{"compound": "ScV2Ga4 intermetallic", "space_group": "I4/mmm", "method": "DFT-r2SCAN", "net magnetization [μB/atom]": 0.00}
{"compound": "TiW3 intermetallic", "space_group": "Fm-3m", "method": "DFT-r2SCAN", "net magnetization [μB/atom]": 0.00}